Calculated properties

Crystal & System & Functional & Remark & Result \\
\hline
H-saturated Si(100)-2×1 (two H per dimer, one on each Si) & band of the scissor of CH2 bonded to two C (mixed with the antisymmetric deformation of CH3 bonded to C; one mode per cell) at the reacting site after the step Si-H* + Si(nPr)Cl3 → Si-Si(nPr)Cl2* + HCl, 1.2 nm² surface cell & PBEsol & not checked against measurements; the product may have lower forms & out-of-plane IR intensity per cell 0.0 km/mol \\
InGaZnO$_{4}$ (amorphous, low density, 4.75 g/cm³) & O atom (bonded to 1 In, 1 Ga and 1 Zn; 3.56 Å from the defect) at interstitial H (charge +1; as a hydroxyl; nearest metals In at 2.7 Å, In at 2.8 Å, Zn at 2.9 Å, In at 3.2 Å and In at 3.6 Å) & LAK on r2SCAN geometries & such values missed their lab check; a learned potential made the glass; includes a lasting rearrangement of the glass & ¹⁷O quadrupole coupling constant (C_Q) 4.73 MHz \\
Cl substituting for Cu at the (211) twin boundary in θ-CuAl2 & one solute atom per 0.74 nm² & r2SCAN & not checked against measurements & solute-induced change in the work of separation per solute atom in the Rice-Wang model, lowest-energy site on either fracture surface (negative = embrittling) -3.71 eV; ΔW$_{sep}$ per unit area with the solute on its preferred fracture surface, at the most stable site -0.81 J/m²; E(solute at its most stable site on either fracture surface) − E(solute substituted in bulk CuAl$_{2}$) -4.34 eV \\
clean Cu(111) surface & C atom (in C6H18N3Ti; bonded to 3 H and N; one of 6 alike) of the adsorbed product of the step Ti(NMe2)4 → Ti(NMe2)3* + NMe2*, surface concentration Γ = 1.14 nm⁻² & r2SCAN on r2SCAN+rVV10 geometries & the product may have lower forms & C Bader charge (ground state) 0.34 e; Bader charge on C in the core-hole state, including the charge of the hole -0.77 e; adsorbate Bader electron gain in the core-hole state (overstates charge transfer) 0.59; max–min spread in initial-state C 1s chemical shifts among like atoms 0.10 eV \\
aqueous Si–N bond cleavage in Si(NHSiH$_{3}$)$_{2}$(OH)-NHSiH$_{3}$ (Si3N4 cluster model) by H2O with the assistance of NH$_{3}$ & 3 additional explicit water molecules, 1 M etchant, associative mechanism & PBE0-D3(BJ)/SMD//B3LYP-D4 & this method missed its lab check; ωB97M-V's Si-N barriers are far below those from measured etch rates & largest free energy barrier at 25 °C measured from the reactants or any preceding minimum 66.2 kJ/mol; log10 of the pseudo-first-order Eyring rate constant per bond in s⁻¹ at 25 °C and 1 mol/L etchant 1.2 \\
gas-phase dissociative electron attachment e⁻ + Ag(dmae) → Ag⁻ + dmae & dmae: 2-dimethylaminoethoxo & B2GP-PLYP-D3(BJ)//ωB97X-D3(BJ) & not checked against measurements & thermochemical threshold E$_{th}$(0 K) 1.14 eV \\
InMe3 adsorbed on α-quartz SiO2(0001) with 9.7 geminal silanols per nm² & coverage 0.70 per nm², intact & HSE06-D3//r2SCAN+rVV10 & the same calculation in r2SCAN+rVV10 missed its lab check & adsorbate binding energy E$_{b}$ (more negative = stronger binding) -0.73 eV \\
layered hexagonal (held flat) GaN with In on 33.3% of the cation sites & stress-free, one quasi-random Ga32In16N48 cell & PBEsol & not checked against measurements & a-axis lattice parameter 3.441 angstrom; c 4.847 angstrom \\